Formula	Symmetry	Theory	Remark	Energy of mixing ΔE_mix (reference states: PdAl and PdGa, both in space group Pm3̄m) [meV/atom]
ordered PdAl₀.₅Ga₀.₅	P4/mmm	HSE06 hybrid DFT	doubtful	2.963
Pd4Al3Ga	Im-3m	DFT-LDA	doubtful: it includes the strain energy of another functional's geometry	2.665